crystal, space group, system, theory, remark, result
amorphous Ga2O3, -, "O atom (bonded to 3 Ga; 3.43 Å from the defect) at interstitial H (charge +1; as a hydroxyl; nearest metals Ga at 2.4 Å, Ga at 2.5 Å, Ga at 3.0 Å, Ga at 3.3 Å and Ga at 3.4 Å)", LAK on r²SCAN geometries, such values missed their lab check; a learned potential made the glass, NQCC C_Q for ¹⁷O 5.78 MHz
α-quartz SiO2, P3221, "oxygen vacancy adjacent to carbon substituting for silicon (V(O)–C(Si)), charge -1, spin 1/2, about C1 symmetry, nucleus: O with 2 Si at 1.62 to 1.65 Å, 3.08 Å from the atom with the most spin", PBEsol on HSE06 geometries, -, isotropic hyperfine interaction with the oxygen-17 nucleus -11.1 MHz; anisotropic ¹⁷O hyperfine coupling constant b (A∥ = a + 2b) -1.06 MHz; ¹⁷O C_Q -6.00 MHz; ∫(ρ↑ − ρ↓) dV over the atom's Voronoi cell 0.011 electrons
tetragonal P42/nmc ZrO2 with Cd substituting 9.38% of the cation sites and charge-compensating vacancies on 4.69% of the O sites, -, "stress-free, one quasi-random Zr29Cd3O61 cell", r2SCAN, "not checked against measurements; the tetragonal cell is distorted, and is tetragonal only on average", "pseudocubic lattice parameter, shortest axis 5.110 Å; intermediate edge length of the pseudocubic cell 5.142 Å; largest pseudocubic lattice parameter 5.156 Å"
MgZn2-type YRe2, -, r2SCAN structure, PBEsol + Boltzmann transport with a constant mean free path, not checked against measurements, transverse orbital magnetoresistance Δρ/ρ at Bλ = 100 T nm (averaged over three axes) 2.3 %; transverse orbital magnetoresistance Δρ/ρ at Bλ = 1000 T nm (averaged over three axes) 55 %; orbital Δρ_∥/ρ_0 averaged over three axes at Bℓ = 100 T·nm 0.81 %; orbital Δρ_∥/ρ_0 averaged over three axes at Bℓ = 1000 T·nm 9.9 %
Si3N4 in non-crystalline form, -, "one Ne atom, at one cell's bottleneck, in a ring of 5 Si and 5 N atoms, centred 1.18 Å from the nearest atom of the undisturbed glass, closest contact Ne to N 2.20 Å", transition-state theory on r²SCAN+rVV10, not checked against measurements; a learned potential made the glass; bonds of the glass change; uncertain by an order of magnitude or more; a real film may be far more permeable, "log₁₀[P/(mol m⁻¹ s⁻¹ Pa⁻¹)] (that cell, dilute gas, 25 °C) -88.8; log₁₀[P/(mol m⁻¹ s⁻¹ Pa⁻¹)] (that cell, dilute gas, 200 °C) -61.2; log₁₀[P/(mol m⁻¹ s⁻¹ Pa⁻¹)] (that cell, dilute gas, 400 °C) -47.3; log₁₀[P/(mol m⁻¹ s⁻¹ Pa⁻¹)] (that cell, dilute gas, 900 °C) -33.2"
InGaZnO4, P2/m, "oxygen vacancy adjacent to nitrogen substituting for oxygen (V(O)–N(O)), Ga and Zn ordered in rows, charge -1, on the O site with 2 Ga at 1.88 to 2.15 Å and 2 Zn at 1.97 Å and the O site with 2 Ga at 1.90 Å and 2 Zn at 1.99 to 2.34 Å", r2SCAN, -, net atomic charge from Bader analysis for one Ga atom 2.8 Å from the center of the defect 1.83 e; net atomic charge from Bader analysis for one O atom 2.8 Å from the center of the defect -1.32 e; net atomic charge from Bader analysis for one Zn atom 2.8 Å from the center of the defect 1.26 e; net atomic charge from Bader analysis for one O atom 2.9 Å from the center of the defect -1.31 e; net atomic charge from Bader analysis for one O atom 3.3 Å from the center of the defect -1.27 e; net atomic charge from Bader analysis for one O atom 3.4 Å from the center of the defect -1.30 e
"model Ru native oxide: disordered RuO2 overlayer on Ru(0001), 3.8 OH per nm²", -, "tetrakis(dimethylamido)hafnium adsorbed on a full inhibitor layer of (dimethylamino)trimethylsilane (bound by SiMe3(NMe2) + H* → SiC3H9* + C2H7N; 2.5 per nm²), less one molecule per cell,, 1.57 nm² cell", transition-state theory on r²SCAN+rVV10, not checked against measurements; one patch of a glass that a learned potential made; with estimated vibrations, activation energy for molecular desorption from the Arrhenius equation at 250 °C 0.94 eV; log10 of the attempt frequency for molecular desorption in s⁻¹ at 250 °C 19.1; log10 of the molecular desorption rate constant in s⁻¹ at 150 °C 7.8; log10 of the molecular desorption rate constant in s⁻¹ at 250 °C 10.0; log10 of the molecular desorption rate constant in s⁻¹ at 350 °C 11.5
layered hexagonal (held flat) AlN with Lu on 16.7% of the cation sites, -, "clamped to the wurtzite phase's (0001) plane at +1% biaxial strain, one quasi-random Al40Lu8N48 cell", PBEsol, not checked against measurements, film energy relative to the wurtzite-type film 273.2 meV per formula unit
amorphous HfO2 with 6.7 OH/nm², -, "reaction O-H* + Hf(NMe2)4 → O-Hf(NMe2)3* + HNMe2 (Hf(NMe2)4 = tetrakis(dimethylamido)hafnium) at a full inhibitor layer of benzenethiol (bound by PhSH + OH* → C6H5S* + H2O; 4.2 per nm²), 1.19 nm² cell, gas at 10 Pa", transition-state theory on HSE06-D3(BJ)//r²SCAN+rVV10, "not checked against measurements; from a constrained structure, not a true saddle; one patch of a glass that a learned potential made; with estimated vibrations", "log k (base 10, k in s⁻¹) for the surface reaction from the adsorbed state at 250 °C -20.4"
CH3CCH3 adsorbate on Al-terminated γ-TiAl (110), -, -, rev-vdW-DF2, -, "d(C_ads–Al_surf), shortest 2.03 Å; maximum C–H bond distance in the adsorbate 1.11 Å; adsorbate C–C bond length 1.54 Å"
amorphous Al2O3 with 7.2 OH groups/nm², -, "C atom (bonded to H and 2 O) of intact adsorbed HCOOH, coverage 0.90 per nm²", r²SCAN+rVV10, "one small patch, and a learned potential made the glass; the surface is metastable, as it has a lower form; at best metastable, as a reacted form is lower", r(C-H) 1.09 Å; shortest C-O bond distance 1.24 Å; C-O bond length (max) 1.29 Å; vertical distance above the highest heavy atom of the adsorbate-free surface 0.9 Å
amorphous gallium zinc oxide (Ga:Zn = 1:5 in atomic ratio) with interstitial chlorine, -, "at a site where it rests at charge -1 as a chloride ion, with Cl bonded to Zn at 2.38 Å, Zn at 2.42 Å, Zn at 2.57 Å, Zn at 2.74 Å, Fermi level at the conduction band minimum, against ½Cl2", HSE06, a learned potential made the glass; not checked against measurements; one site in one model; includes a lasting rearrangement of the glass, energy required to form the defect in charge state -1 -1.49 eV
Pd2Sn, Pnma, "r2SCAN structure, axes b < a < c", LAK + Boltzmann transport with a constant mean free path, the same calculation in r2SCAN missed its lab check, apparent charge-carrier density from the modulus of the mean Hall constant at 295 K 5.65 ×10²² cm⁻³; carrier Hall mobility normalised to a mean free path of 1 nm at 295 K 0.785 cm2/V·s
clean Cu(111), -, "reaction [C5H3N]H* + RuO4 → [C5H3N]ORuO2(OH)* at a full inhibitor layer of pyridine (bound by pyridine → C5H4N* + ½ H2; 4.7 per nm²), 1.48 nm² cell", r²SCAN+rVV10, -, transition-state H–O distance (reacting atoms) 2.04 Å; transition-state C–O distance (reacting atoms) 1.70 Å; transition-state C–H distance (reacting atoms) 1.09 Å
Co, P63/mmc, "Ru_Co at the prismatic ⟨a⟩ edge dislocation, Burgers vector 1/3⟨11-20⟩, line along [0001], glide plane (1-100), one defect per 8.2 Å of line", RPBE, -, distance between Ru and its closest neighboring atom in the bulk 2.54 Å; Löwdin partial charge of Ru in bulk material -0.21 e; Hirshfeld moment on the Ru atom in the bulk crystal 0.51 Bohr magnetons
SiO2 on the (110) surface of Si0.75Ge0.25 constrained in plane to the silicon lattice, -, "interstitial H (charge -1; 8.5 Å into the Si0.75Ge0.25 from the interface; nearest its centre are H at 0.0 Å, Si at 1.6 Å and Si at 2.4 Å) in a stack", PBEsol on HSE06 geometries, atoms' shifts narrowly missed their lab check; one small model of the interface, "initial-state Si 2p binding energy shift due to the defect, for a single atom 2.9 Å from the defect centre -0.26 eV; initial-state Ge 2p binding energy shift due to the defect, for a single atom 2.9 Å from the defect centre -0.26 eV; initial-state Ge 2p binding energy shift due to the defect, for a single atom 4.2 Å from the defect centre -0.57 eV; initial-state Si 2p binding energy shift due to the defect, for a single atom 4.3 Å from the defect centre -0.23 eV; defect-induced Si 2p BE shift without final-state effects (mean of 4 atoms 4.4 Å from the defect center) -0.24 eV"
gas-phase dissociation Te(OH)(OMe) → Te(OH) + OCH3, -, -, ωB97M-V//ωB97X-D3(BJ), not checked against measurements, energy required to break the bond at T = 0 K 2.28 eV
TiO2 in its rutile form, -, "(001) film strained 25% of the way to the lattice of WO2, space group I-4, the ideal rutile cell's axes a ≤ b, single domain at 0 K and fixed strain", r²SCAN+rVV10 with PBEsol's Born charges and ε∞, this method missed its lab check; its symmetry isn't settled; undoped rutile TiO2 comes out much too soft, average static permittivity ⟨ε_s⟩ 221; static dielectric constant perpendicular to the film 319; static ε_r (E ∥ a) 172; static dielectric constant along b 172; static ε_r along c 319
reaction Hf(CH3NCH2)(N(CH3)2)3* → Hf(N(CH3)2)3* + CH3NCH2* on Hf/N-terminated HfN(100), -, -, RPBE//rev-vdW-DF2, this method puts whole depositions too far uphill; the program warned about an electronic state, "surface reaction energy ΔE, each adsorbate in its own cell 0.11 eV"
zinc-blende SiGe, F-43m, "silicon vacancy adjacent to carbon substituting for silicon (V(Si)–C(Si)), an ordered alloy, net spin 1 μB at charge -1 and 0 μB at charge -2", DD-r²SCAN, the spin is unsure; the same atoms are lower as another defect, (-/2-) CTL above the VBM 0.76 eV; (-/2-) CTL below the CBM 0.34 eV
reaction Ru(dmbd)(CO)3* → Ru(dmbd)(CO)2* + CO* on Ru(0001) precovered with 5.0 O per nm², -, "1.59 nm² cell, dmbd: 2,3-dimethylbutadiene", harmonic transition-state theory on RPBE//rev-vdW-DF2, "may be too fast, as any rise to the separated fragments isn't counted", "log₁₀ of the forward rate constant k_f (s⁻¹) at 200 °C 13.0; log₁₀ of the forward rate constant k_f (s⁻¹) at 300 °C 13.0; log₁₀ of the forward rate constant k_f (s⁻¹) at 400 °C 13.0; log10 γ (reaction probability per gas-phase collision with the surface, no blocking by the layer, 300 °C) -5.8"
TaAl3, I4/mmm, "(110) slab, D022 structure, 16.3 Å slab, relaxed in the 1×1 cell, cut between atomic planes 1.36 Å apart, with Al outermost on one side and Ta and Al on the other, on the side cut with Al outermost, for the Al atom 1.04 Å below the outermost atom", r2SCAN, -, atomic displacement along the outward surface normal from the bulk-truncated position 0.20 Å; lateral atomic relaxation from the bulk-truncated position 0.00 Å; net Bader charge 0.49 e; nearest Al–Ta separation 2.717 Å
gaseous NH3, -, name: ammonia, binary-encounter-Bethe (BEB) theory on Hartree-Fock orbitals with an ωB97M-V threshold, not checked against measurements, total electron impact ionisation cross-section at 100 eV 3.03 Å²; total electron impact ionisation cross-section at 200 eV 2.46 Å²; total electron impact ionisation cross-section at 500 eV 1.47 Å²; total electron impact ionisation cross-section at 1000 eV 0.894 Å²
cyclo[CH(SiI)CHCHCHCH]* → cyclo[CH(Si)CHCHCHCH]* + I* on the Si-terminated (111) surface of NiSi2, -, -, harmonic transition-state theory on optB88-vdW//rev-vdW-DF2, the same calculation in rev-vdW-DF2 missed its lab check on barriers, log₁₀ of the forward rate constant k_f (s⁻¹) at 200 °C 10.8; log₁₀ of the forward rate constant k_f (s⁻¹) at 300 °C 11.1; log₁₀ of the forward rate constant k_f (s⁻¹) at 400 °C 11.3; base-10 logarithm of the per-site reverse rate constant in s⁻¹ at 300 °C and unit coverages 10.7
clean (001) surface of C54-TiSi2, -, "tetrakis(dimethylamido)hafnium adsorbed on a full inhibitor layer of trimethoxy(propyl)silane (bound by Si(nPr)(OMe)3 → SiC5H13O2* + CH3O*; 1.3 per nm²), 1.57 nm² cell, gas at 10 Pa", transition-state theory on optB88-vdW//r²SCAN+rVV10, not checked against measurements; the slab has a lower form; with estimated vibrations, "log10 of the equilibrium fractional coverage by the intact molecule at 250 °C, ignoring reactions -6.3"
the aqueous cleavage of the Si-O bond of Si(CH3)(OH)2-OSi(OH)3 (a cluster model of a low-k organosilicate) by HF, -, "3 further explicit waters, etchant at 1 mol/L, associative path", PBE0-D3(BJ)/SMD//B3LYP-D4, this method missed its lab check, "G(reactant complex) − G(separated reactants) at 25 °C 9.4 kJ mol⁻¹; Gibbs free energy change at 25 °C from the separated reactants to transition state 1 (Si-F bond-forming step) 71.7 kJ mol⁻¹; Gibbs energy of the addition intermediate at 25 °C measured from the isolated reactants 52.7 kJ mol⁻¹; ΔG(TS2, Si–O cleavage + H transfer) vs. separated reactants at 25 °C 54.9 kJ mol⁻¹; free energy of the product complex with respect to the isolated reactants at 25 °C 5.5 kJ mol⁻¹"
an isolated pair of neutral Rh and Ta atoms, -, "lowest electronic state found, relative to the separate atoms", scalar-relativistic PBE0, not checked against measurements, interaction potential at an internuclear distance of 0.8 Å 633.7 eV; interaction potential at an internuclear distance of 0.9 Å 370.4 eV; interaction potential at an internuclear distance of 1 Å 219.3 eV
the intermediate in the aqueous cleavage of the Si-O bond of Si(CH3)3-OSi(OH)3 (a cluster model of a silylated oxide or low-k film) by F⁻ with NH4⁺, -, "3 further explicit waters, etchant at 1 mol/L, its parts already together, associative path; at this point: adduct", ωB97M-V/SMD//B3LYP-D4, -, Wiberg bond order (WBO) of the silicon–oxygen bond to the leaving group 0.45; intrinsic atomic orbital partial charge on the central silicon atom 1.54 e; IAO partial charge of the leaving oxygen atom -1.02 e; Si-F WBO (newly formed bond) 0.32
Si-I, -, "substitutional nitrogen adjacent to substitutional germanium (N(Si)–Ge(Si)), charge 0, spin 1/2, about C3v symmetry, nucleus: Si with 4 Si at 2.35 to 2.36 Å, 7.8 Å from the atom with the most spin, mean of 3 alike", DD-PBE0 on HSE06 geometries, "sensitive to the k-mesh; rough, as it's sensitive to the k-mesh; the isotropic part lacks core polarization", ²⁹Si isotropic hf coupling (A_xx + A_yy + A_zz)/3 -6.10 MHz; b(²⁹Si) (A∥ = a + 2b) -0.26 MHz
second transition state in the aqueous cleavage of the Si-Si bond of SiHF2-SiH3 (a cluster model of silicon) by HF, -, "3 further explicit waters, etchant at 1 mol/L, associative path; at this point: Si-Si breaks and H transfer", ωB97M-V/SMD//B3LYP-D4, -, Wiberg bond index (WBI) for the Si-Si bond to the departing group 0.27; intrinsic atomic orbital partial charge on the central silicon atom 1.75 e; IAO partial charge of the leaving silicon atom -0.17 e
(114)[1-10] symmetric tilt GB of C11b MoSi2 with an interstitial B solute, -, one solute atom per 0.81 nm², PBEsol, not checked against measurements, "segregation energy of the most favorable segregation site, with respect to an interstitial site in bulk MoSi2 (negative for binding) -1.80 eV"
"Nb-doped ZnO (P63mc, 6.25% of Zn sites substituted, 2.6×10²¹ cm⁻³)", -, "periodic array of neutral dopants, at the undoped r2SCAN lattice, no spin-orbit coupling", LAK on r²SCAN geometries, the same calculation in HSE06 missed its lab check, "conductivity effective mass along c (pristine host, rigid-band model, same electron density) 0.567 m0; basal-plane (⊥ c) electron conductivity mass of the pristine host under equivalent rigid-band n-type doping 0.586 m0"